When the (001) surface plane of scandium iron phosphide (ScFe4P2) (space group P42/mnm, no. 136) (thickness t = 3.5 Å) is calculated with HSE06, the vacuum work function is 3.8 eV.

When the (001) surface plane of Cu-Al compound Cu2Al (space group I41/amd, no. 141) (thickness t = 22.2 Å) is calculated with HSE06, the vacuum work function is 4.4 eV.

When an ordered Mg0.5Zn0.5La(110) slab (space group P4/mmm, no. 123) (thickness t = 8.0 Å) is calculated with r2SCAN, the vacuum work function is 3.1 eV.

We ran LDA on the (100) surface of CaMnNiP2 (space group I-4m2) (7.5 Å film) and found that its vacuum work function is 4.2 eV.

We ran r2SCAN-L on the (101) surface plane of Sc-Ta-Ga compound ScTa2Ga4 (space group I4/mmm, no. 139) (thickness t = 4.2 Å) and found that its vacuum work function is 4.5 eV.

We ran HSE06 on the (10-10) surface plane of Ni-Cu-In compound Ni3Cu5In4 (space group P-3m1, no. 164) (thickness t = 7.4 Å) and found that its vacuum work function is 4.3 eV.

We ran LDA on the (110) surface plane of Y-Co-Zn compound Y2CoZn (space group Fm-3m, no. 225) (thickness t = 9.6 Å) and found that its vacuum work function is 3.5 eV.

We ran HSE12 on the (110) surface of IrRhZnGa (space group F-43m) (8.5 Å film) and found that its vacuum work function is 4.8 eV.

When the (100) surface plane of strontium manganese germanide (SrMnGe) (space group P4/nmm, no. 129) (thickness t = 9.9 Å) is calculated with EV93, the vacuum work function is 2.7 eV.

We ran r2SCAN on the (100) surface of WPt4Cu3 (space group I4/mmm) (9.7 Å film) and found that its vacuum work function is 5.1 eV.

We ran r2SCAN on the (11-20) surface plane of Ru-Co-Ni compound Ru3Co2Ni (space group P3m1, no. 156) (thickness t = 5.3 Å) (remark: doubtful) and found that its vacuum work function is 4.5 eV.

We ran BEEF-vdW on the (010) surface plane of Ba-Au-Sn compound Ba2Au2Sn (space group Immm, no. 71) (thickness t = 12.8 Å) and found that its vacuum work function is 3.4 eV.

We ran vdW-DF-cx on the (10-10) surface plane of Mg-Ir-Cu-In compound Mg3Ir2CuIn3 (space group P-62m, no. 189) (thickness t = 13.2 Å) and found that its vacuum work function is 3.9 eV.

When a CN3Nb3Ti(11-20) slab (space group R3m, no. 160) (thickness t = 4.6 Å) is calculated with HSE06, the vacuum work function is 3.7 eV.

We ran r2SCAN on the (110) surface plane of Au-Ag-Sn compound Au4Ag4Sn (space group I4/mmm, no. 139) (thickness t = 12.6 Å) (remark: doubtful) and found that its vacuum work function is 4.6 eV.

We ran r2SCAN+SOC on the (110) surface of Ti4AuIn3 (space group P4/mmm) (10.4 Å film) and found that its vacuum work function is 4.2 eV.

When a slab cut parallel to the (110) plane of Mg-Zn-In compound Mg3Zn2In (roughly 9 angstroms thick, using the ordered phase's crystallographic axes) is calculated with SG4, the vacuum work function is 3.7 eV.

We ran MS0 on the (100) surface of Zr4N5 (space group I4/m) (14.4 Å film) and found that its vacuum work function is 2.1 eV.

We ran optB86b-vdW on a 2D sheet of Hf2PSe2 (space group R-3m, no. 166) (3-layer) (remark: doubtful) and found that its vacuum work function is 5.3 eV.

When a 2D sheet of AgO3Se is calculated with HSE06, the vacuum work function is 6.1 eV.

We ran PBEsol on a GeMoPt2Si2(010) slab (space group Pmc21, no. 26) (thickness t = 9.3 Å) and found that its vacuum work function is 4.2 eV.

When the (100) surface of MoCoNi2Si5 (space group Imm2) (3.8 Å film) is calculated with PBEsol, the vacuum work function is 4.8 eV.

We ran HSE06 on a neutral vacant Se site in a sheet of In2S2Se (35-atom supercell) and found that its vacuum work function is 5.1 eV.

We ran r2SCAN+SOC on the (110) surface plane of Mo-Pt compound Mo5Pt4 (space group I4/mmm, no. 139) (thickness t = 11.8 Å) and found that its vacuum work function is 4.5 eV.

When the (10-10) surface plane of Sr-Ca-Ag compound Sr2CaAg3 (space group P-3m1, no. 164) (thickness t = 9.3 Å) is calculated with PBEsol, the vacuum work function is 2.8 eV.

We ran LDA on the (110) surface plane of Ti-V compound Ti3V (space group Cmcm, no. 63) (thickness t = 10.8 Å) and found that its vacuum work function is 3.6 eV.

We ran HSE06 on an ordered Hf0.5Ti1.5Pd(110) slab (space group P4mm, no. 99) (thickness t = 4.4 Å) and found that its vacuum work function is 4.1 eV.

We ran r2SCAN+SOC on the (110) surface plane of Ti-Ru compound Ti3Ru (space group P4/mmm, no. 123) (thickness t = 8.6 Å) and found that its vacuum work function is 4.1 eV.

When the (001) surface plane of scandium sulfide (Sc5S2) (space group C2/c, no. 15) (thickness t = 15.5 Å) is calculated with PBEsol, the vacuum work function is 3.4 eV.

When the (10-10) surface plane of yttrium manganese aluminum germanide (Y3MnAl3Ge2) (space group P-62m, no. 189) (thickness t = 17.9 Å) is calculated with HSE06 (remark: not the ground state), the vacuum work function is 2.9 eV.

We ran BLYP on the (100) surface of Sr2Cu3O5 (space group Cmmm) (5.8 Å film) and found that its vacuum work function is 3.5 eV.

We ran HSE06 on the (110) surface plane of titanium tungsten boride (TiWB2) (space group Amm2, no. 38) (thickness t = 4.4 Å) and found that its vacuum work function is 4.6 eV.